RhPdAgIn (No. 216), (110) surface, film thickness 6.7 Å by GGA-PBEsol => surface energy 1.50 J/m2
GdBiO₄ (No. 14), (001) surface, film thickness 11.6 Å by BEEF-vdW (remark: doubtful: it includes the strain energy of another functional's geometry) => surface energy 1.06 J/m2
ordered In₀.₂Ga₀.₈As₀.₄Sb₀.₆ (No. 119) by HISS => computed band gap 0.73 eV
AuGa₅Te₈ (No. 5), substitutional I on the Te site (site 2 of 4), site fraction 1/16 by r2SCAN+SOC (remark: doubtful: it includes the strain energy of another functional's geometry) => substitution energy 0.35 eV